First-principles data

## Al(100) slab, initially bare, with S surface coverage of 12.6 atoms per square nanometre, 1.27 nm² surface cell
r2SCAN+rVV10 results
remark: a rebuilt layer, which a real surface needn't reach; from a provisional projection
mean S-Al ICOHP (added S bonded to 3 Al): -4.75 eV
mean S-Al bond order ICOBI (added S bonded to 3 Al): 0.67